NiAs-type TiSe, +2% equibiaxial strain in (11-20)
functional: HSE
calculated electronic band gap: 0.00 eV

SiC2N4 (Pn-3m), external pressure of 4 GPa
functional: r²SCAN
calculated min. direct gap: 4.904 eV

AlN (F-43m), at 3 GPa
functional: r²SCAN
unit cell dimension a: 4.347 Å
volumetric mass density: 3.314 g/cm^3
average nearest-neighbor distance ⟨dNN⟩: 1.882 Å
shortest N–neighbor distance in the first coordination shell: 1.882 Å
d_max from N to its first coordination shell: 1.882 Å
ΔV/V: -1.367 %
lab value: AlN (wurtzite, P63mc) at ambient pressure: density = 3.3 g/cm³ (298 K); AlN (zincblende, F-43m) at ambient pressure: a = 4.38 Å (metastable polytype)

BaTa2O6 (P-31m), +3% biaxial strain in the (11-20) plane
functional: GGA-PBEsol
lowest q = 0 optical phonon frequency ν_opt (minus sign if imaginary): 21.24 cm^-1
average high-frequency dielectric constant: 3.944
mean long-wavelength refractive index: 1.986

Rb2TiBrCl5 (I4mm)
functional: GGA-PBEsol
remark: doubtful
harmonic average of the effective mass of holes over crystal directions: 1.141 m_e

Hg2Zn2TeS3 (Cm)
functional: r²SCAN
remark: without LO-TO splitting
ω_max(Γ): 300 cm^-1

Rb2SnCl2I4 (C2/m)
functional: HSE
conduction-band effective mass: 0.47 m_e

Ti4PtLi (P4/mmm)
functional: SCAN+rVV10
calculated electronic band gap: 0.00 eV